Calculated properties

Formula, Symmetry, Theory, Result
C14H10F2O4S2, P-1, r2SCAN+rVV10, average Bader volume of C 8.4 Å³; average Bader volume of H 6.4 Å³; average Bader volume of O 13.3 Å³; average Bader volume of S 24.3 Å³; average Bader volume of F 16.9 Å³
KHgCrF6, P-31c, r2SCAN+U, computed E_gap 2.53 eV
Cs2EuP2O7, C2/c, HSE06, computed E_gap 2.90 eV
La2Pt4Ga3As, P-4m2, r2SCAN, absolute value of eQV_zz/h at the arsenic nucleus 46.1 MHz; highest zero-field quadrupole resonance frequency of the As nuclei 23.0 MHz
In4Sb3Se, I-42m, r2SCAN+rVV10, average QTAIM charge of In 0.59 e; average QTAIM charge of Sb -0.51 e; average QTAIM charge of Se -0.82 e
NiPt8Ga2, C2/m, r2SCAN, magnetic moment 0.11 μB per atom
MgCd3Te4, Amm2, r2SCAN+rVV10, principal component of the electric field gradient at the magnesium site -0.062 ×10²¹ V/m²; Mg-site field-gradient asymmetry parameter 0.40; absolute value of eQV_zz/h at the magnesium nucleus 0.299 MHz; highest zero-field quadrupole resonance frequency of the Mg nuclei 0.087 MHz
LiEr2(SO4)2F3, Pbcn, r2SCAN, "conduction-band density-of-states effective mass 1.5 mₑ; effective density of states at the conduction band edge at 300 K 4.7e+19 per cm³; spacing of the two lowest CBs 0.11 eV; hole effective mass m_p* 19 mₑ; m*_DOS,h 24 mₑ; effective density of states at the valence band edge at 300 K 2.9e+21 per cm³"
Ta3RuRh2, Imma, r2SCAN, average QTAIM charge of Ta 1.12 e; average QTAIM charge of Ru -1.15 e; average QTAIM charge of Rh -1.11 e
Ta4NbMo, C2/m, r2SCAN, ε_2 at 3 eV excluding the intraband (Drude) term 19; ε_2 at 5 eV excluding the intraband (Drude) term 17
Ti2Mn2CoIrSi2, P-4m2, r2SCAN, single-crystal elastic constant C11 438 GPa; single-crystal elastic constant C12 156 GPa; single-crystal elastic constant C13 147 GPa; single-crystal elastic constant C33 456 GPa; single-crystal elastic constant C44 140 GPa; single-crystal elastic constant C66 154 GPa
AgSn2(PO4)3, R-3, r2SCAN, average volume per atom 13.2 Å³ per atom
Ni8RuTe8, Fm-3m, HSE06, computed E_gap 0.00 eV
Ca3Ge2As4, P21/c, r2SCAN shifted to the HSE06 gap, RI (long-wavelength limit) 3.20; optical dielectric constant 10.3; n(589 nm) 4.08; Δn (long-wavelength limit) 0.184; birefringence (λ = 589 nm) 0.570; lowest photon energy with direct absorption coefficient α_dir ≥ 1 μm⁻¹ 1.70 eV
RbKTe5, Cm, r2SCAN+SOC, spin-orbit-induced spin splitting in the valence band 0.00 meV; valence-band spin-splitting coefficient α 0.06 eV Å; energy separation of the spin-split conduction bands 12 meV
trititanium aluminide, Pmmn, r2SCAN, avg. Im ε_inter for λ from 800 to 2500 nm 40